Calculated properties

Formula, Symmetry, Case, Functional, Remark, Result
GaIn2NAs2, "P3m1, no. 156", at 1.5 GPa, r²SCAN, -, mean density of states in a window of roughly ±0.2 eV centred on EF 0.154 states/eV per atom
Hf2Ti3C2N3, "I4/mmm, no. 139", +2.4% biaxial strain parallel to (001), DFT-LDA, -, mean density of states in a window of roughly ±0.2 eV centred on EF 0.354 states/eV per atom; E(ε) − E(0) 22.79 meV per atom; mean in-plane stress σ∥ (positive = tensile) 13.81 GPa
NiAs-type SnIr, "P63/mmc, no. 194", [1-100] axis strained uniaxially by +3%, GGA-PBEsol, -, mean density of states in a window of roughly ±0.2 eV centred on EF 0.437 states/eV per atom; average Fermi velocity 7.063 10⁵ m/s
SnZnAsSb, "R3m, no. 160", [1-100] axis strained uniaxially by +2%, GGA-PBEsol, doubtful, mean density of states in a window of roughly ±0.2 eV centred on EF 0.054 states/eV per atom
ZrSnP2Cl2, -, "sheet, on the lattice of ZrTiP2Cl2", GGA-PBEsol, -, mean density of states in a window of roughly ±0.2 eV centred on EF 0.544 states/eV per atom
FeZnO2, "P4/mmm, no. 123", -, GGA-PBE, -, mean density of states in a window of roughly ±0.2 eV centred on EF 0.457 states/eV per atom; average Fermi velocity 3.959 10⁵ m/s; spin polarisation in the vicinity of the Fermi level -55.27 %; max. atomic spin moment ms 2.689 Bohr magnetons
NbMoSe4, "P-6m2, no. 187", -0.8% biaxial strain parallel to (0001), PBE+D3(BJ), -, mean density of states in a window of roughly ±0.2 eV centred on EF 0.463 states/eV per atom; E(ε) − E(0) 1.878 meV per atom; mean in-plane stress σ∥ (positive = tensile) -1.678 GPa
WNb6, Fmmm, +1.2% uniaxial strain along [100], GGA-PBE, -, mean density of states in a window of roughly ±0.2 eV centred on EF 1.140 states/eV per atom
titanium(III) oxyfluoride (TiOF), "R-3m, no. 166", -0.5% biaxial strain parallel to (0001), SCAN, -, mean density of states in a window of roughly ±0.2 eV centred on EF 0.631 states/eV per atom; spin polarisation in the vicinity of the Fermi level 100 %; max. atomic spin moment ms 0.955 Bohr magnetons
TaMoS4, -, "sheet, +4.5% biaxial strain in its plane", GGA-PBEsol, -, mean density of states in a window of roughly ±0.2 eV centred on EF 0.379 states/eV per atom; E(ε) − E(0) 56.89 meV per atom; mean normal membrane stress (tension positive) 6.246 N/m
NbHfSe2Te2, -, sheet, GGA-PBE, -, mean density of states in a window of roughly ±0.2 eV centred on EF 0.500 states/eV per atom
CuCo5, "P-62m, no. 189", [1-100] axis strained uniaxially by +3.6%, vdW-DF2, -, mean density of states in a window of roughly ±0.2 eV centred on EF 0.753 states/eV per atom; spin polarisation in the vicinity of the Fermi level -62.49 %; max. atomic spin moment ms 1.605 Bohr magnetons
NiPd2PtGe4, "Pm, no. 6", -, GGA-PBEsol, -, mean density of states in a window of roughly ±0.2 eV centred on EF 0.297 states/eV per atom
Sn2PbSi, P3m1, at 4.5 GPa, GGA-PBE, -, mean density of states in a window of roughly ±0.2 eV centred on EF 0.234 states/eV per atom; average Fermi velocity 4.775 10⁵ m/s
Co3Cu2, Immm, +0.8% uniaxial strain along [100], DFT-LDA, -, mean density of states in a window of roughly ±0.2 eV centred on EF 1.062 states/eV per atom; spin polarisation in the vicinity of the Fermi level -65.66 %; max. atomic spin moment ms 1.456 Bohr magnetons; E(ε) − E(0) 0.417 meV per atom; longitudinal stress in uniaxial tension (+) or compression (−) 1.923 GPa
In3Ag7, "P3m1, no. 156", -, PBE+D3(BJ)+SOC, -, mean density of states in a window of roughly ±0.2 eV centred on EF 0.334 states/eV per atom